DFT results

MACE-MPA-0 (machine-learned potential) run on NbV3O8 (Cmmm) finished: V/N = 11.0 Å3/atom
r²SCAN run on NaGe5 (P-421m), +2% uniaxial strain along [110] finished: DOS within ~0.4 eV of EF = 0.185 states/eV per atom, σ_uniaxial (tensile > 0) = 2.602 GPa